First-principles data

MgAl$_2$O$_4$ spinel, substitutional P on the O site | r²SCAN | Bader charge of the P atom (defect charge +3): 0.62 e | Bader charge of the P atom (defect charge +1): -0.96 e | Bader charge of the P atom (defect charge 0): -1.63 e | Bader charge of the P atom (defect charge -1): -2.28 e